Computed values

[HSE06] ScRh₃B in Pm3̄m, neutral rhodium self-interstitial, simulation box of 35 atoms: density of states within about 0.4 eV of the Fermi level = 0.416 states/eV per atom
[HISS] In₂Ga₄As₃Sb₃ in P31m, lead atom occupying an indium lattice site, 1/6 substitution (remark: doubtful): net spin moment of the cell = 0.500 μB, largest spin moment on one atom = 0.059 μB